Calculated properties

PET-OMat-S+D3(BJ) (machine-learned potential) gives a neutral vacant N site (next to 1 Al and 5 Sc) in ordered Sc$_{0.8}$Al$_{0.2}$N [#12] (30-atom supercell, referenced to the pure elements) a formation energy E$_{f}$ of 3.8 eV.

WC gives ZnHg$_{2}$Mg$_{2}$Te$_{5}$(0 1 0) surface [#8] (4.5 Å thick layer) an EA of 3.3 eV.

DFT (PBE) predicts that Ti6CP5 [P2/m] has an electronic density of states near the Fermi level (within about 0.4 eV) of 0.554 states/eV per atom.

DFT (PBE) predicts that GaAl$_{2}$NP$_{2}$(11$\bar{2}$0) surface [#156] (7.3 Å thick layer) has an EA of 4.0 eV.

DFT (PBE) predicts that FeB$_{4}$(0 1 0) surface [#58] (7.9 Å thick layer) (remark: doubtful: it includes the strain energy of another functional's geometry) has an E$_{surf}$ of 3.5 J/m^2.

DFT (PBE) gives ordered PbSe$_{0.75}$S$_{0.25}$ [#221] a max. Γ phonon freq. (computed cell) of 98.91 cm^-1 and an E$_{mix}$ (ref. PbS and PbSe, both Fm$\bar{3}$m) of 10.19 meV/atom.

DFT (PBEsol) gives Nb-site Ti in MoWNb [#156] (1 of 9 replaced) an electronic density of states near the Fermi level (within about 0.4 eV) of 0.539 states/eV per atom.

DFT (PBEsol) gives ordered In$_{0.75}$Ga$_{0.25}$Sb [#215] a length of lattice vector a of 6.420 angstrom.